First-principles data

PBE predicts that a (110)-oriented slab of Ga2NbSc (≈8 Å thick, Nb → Ta substitution at the outermost Nb sites) has an E_vac − EF of 3.75 eV.

optB86b-vdW predicts that the (11-20) CGeSi2 surface (space group R3m) (t_film = 10.1 Å) has an E_vac − EF of 4.57 eV.